DFT results

At the HISS level, a (010)-oriented surface of Ag₂AlTe₃ (Cc) (6.6 Å film) (remark: doubtful: it includes the strain energy of another functional's geometry) shows a surface formation energy of 0.40 J/m^2.
At the r²SCAN level, a (100)-oriented surface of CaLa₂Ni₂ (Cmmm) (6.2 Å film) shows a surface formation energy of 0.86 J/m^2.
At the r²SCAN level, the (100) surface of Sn5Se5S (C2/m) (12.2 Å film) shows a surface formation energy of 0.45 J/m^2.
At the PET-MAD-S 1.6 (machine-learned potential) level, a (10-11)-oriented surface of Ba₂N (R-3m) (10.1 Å film) shows a surface formation energy of 0.31 J/m^2.
At the r²SCAN level, a (11-20)-oriented surface of RuPt₂Au (R-3m) (6.9 Å film) shows a surface formation energy of 2.01 J/m^2.
According to r²SCAN+SOC, a (100)-oriented surface of Sc₂S₂Se (Immm) (14.9 Å film) (remark: doubtful: it includes the strain energy of another functional's geometry) has a surface formation energy of 1.03 J/m^2.
According to HSE03, the (11-20) surface of PrAlH6 (R-3m) (6.3 Å film) (remark: doubtful: it includes the strain energy of another functional's geometry) has a surface formation energy of 0.40 J/m^2.
According to PET-OMat-S (machine-learned potential), a (100)-oriented surface of Sr₂AlGeAs (P2₁/m) (14.6 Å film) has a surface formation energy of 0.28 J/m^2.